{"compound": "ZnO(10-10) (wurtzite), fluorinated, 11.9 F per square nanometre", "system": "surface Zn atom (bonded to 2 F and 2 O, and to Cl of the adsorbate; 1.3 Å below the adsorbate-free surface's top heavy atom) beside reacted TiCl4 (split into Cl3Ti (on F, O and Zn) and Cl (on Zn)), surface coverage 0.75 nm⁻²", "method": "PBEsol ΔSCF on r2SCAN+rVV10 geometries", "remark": "its lab check passed, but had no case like this; the surface is metastable, as it has a lower form; its calibration, in a metal, may not carry over; other products may be lower", "BE(Zn 2p3/2) relative to E_vac of the surface prior to adsorption (single-line experimental calibration) [eV]": 1028.28}